- Zr2InC MAX phase: r2SCAN meta-GGA phonon energy below which half of the resistivity at 77 K lies 12 meV
- YMg2ZrAu4 (space group P4/mmm): PBEsol+SOC phonon energy below which half of the resistivity at 77 K lies 4.6 meV
- Nb3Te4 (space group P63/m): r2SCAN meta-GGA phonon energy below which half of the resistivity at 77 K lies 7.9 meV
- LiPtGa2 (space group Fm-3m): PBEsol+SOC phonon energy below which half of the resistivity at 77 K lies 8.1 meV
- Ag5Al3 (space group C2/m): r2SCAN meta-GGA phonon energy below which half of the resistivity at 77 K lies 9.7 meV
- TlBi2 (space group P6/mmm): PBEsol+SOC phonon energy below which half of the resistivity at 77 K lies 4.2 meV
- Ta2Co (space group I4/mcm): r2SCAN meta-GGA phonon energy below which half of the resistivity at 77 K lies 12 meV
- Pd2In (space group Pnma): r2SCAN meta-GGA phonon energy below which half of the resistivity at 77 K lies 10 meV
- La2Rh4GaGe3 (space group P-4m2): r2SCAN meta-GGA phonon energy below which half of the resistivity at 77 K lies 7.6 meV
- Ta2Se (space group P4/nmm): PBEsol+SOC phonon energy below which half of the resistivity at 77 K lies 12 meV
- SmGaSb2 (space group C2221): r2SCAN meta-GGA phonon energy below which half of the resistivity at 77 K lies 12 meV
- Ba2Ga7Sn (space group P-4m2): r2SCAN meta-GGA phonon energy below which half of the resistivity at 77 K lies 9.8 meV
- Zr5Sn3B (space group P63/mcm): PBEsol+SOC phonon energy below which half of the resistivity at 77 K lies 12 meV
- CaRh3B2 (space group P6/mmm): r2SCAN meta-GGA phonon energy below which half of the resistivity at 77 K lies 16 meV
- ZrTa2N (space group P4/nmm): r2SCAN meta-GGA phonon energy below which half of the resistivity at 77 K lies 13 meV
- Hf5ZnSb3 (space group P63/mcm): r2SCAN meta-GGA phonon energy below which half of the resistivity at 77 K lies 11 meV
- lanthanum ditelluride (space group Pma2): PBEsol+SOC phonon energy below which half of the resistivity at 77 K lies 6.5 meV
- cubic Laves phase CaAl2: r2SCAN meta-GGA phonon energy below which half of the resistivity at 77 K lies 23 meV
- Hf2S (space group P63/mmc): PBEsol+SOC phonon energy below which half of the resistivity at 77 K lies 12 meV
- IrAuSn2 (space group P-3m1): r2SCAN meta-GGA phonon energy below which half of the resistivity at 77 K lies 7.7 meV
- LiLaSn2 (space group Cmcm): PBEsol+SOC phonon energy below which half of the resistivity at 77 K lies 8.4 meV
- MgIn7 (space group Fm-3m): r2SCAN meta-GGA phonon energy below which half of the resistivity at 77 K lies 5.8 meV
- Sc6S5 (space group C2/m): r2SCAN meta-GGA phonon energy below which half of the resistivity at 77 K lies 19 meV
- CaAu2 (space group Imma): PBEsol+SOC phonon energy below which half of the resistivity at 77 K lies 5.4 meV
- ZrAs2 (space group Pnma): r2SCAN meta-GGA phonon energy below which half of the resistivity at 77 K lies 18 meV
- TaV4W (space group F-43m): PBEsol+SOC phonon energy below which half of the resistivity at 77 K lies 16 meV
- SrAuAl6 (space group P4/mmm): r2SCAN meta-GGA phonon energy below which half of the resistivity at 77 K lies 11 meV
- C15 LaNi2 (space group Fd-3m): r2SCAN meta-GGA phonon energy below which half of the resistivity at 77 K lies 4.8 meV
- Hf2V3Ir (space group R-3m): PBEsol+SOC phonon energy below which half of the resistivity at 77 K lies 17 meV
- Ru4RhAl5 (space group P4/mmm): r2SCAN meta-GGA phonon energy below which half of the resistivity at 77 K lies 18 meV
- W2C (space group P-31m): PBEsol+SOC phonon energy below which half of the resistivity at 77 K lies 13 meV
- Hf3B4 (space group Immm): r2SCAN meta-GGA phonon energy below which half of the resistivity at 77 K lies 19 meV